{"formula": "interstitial H in amorphous InGaZnO4 of low density (5.24 g/cm³)", "case": "mean over samples", "xc": "HSE06 (relaxed in HSE06)", "remark": "a learned potential made the glass; not checked against measurements; the RPA puts such levels lower in energy; some of its traps are shallow in r2SCAN, and may ionise in a larger cell", "energy separation E_C − E_T for the +1/-1 transition between the lowest-energy sites of the two charge states [eV]": -0.24}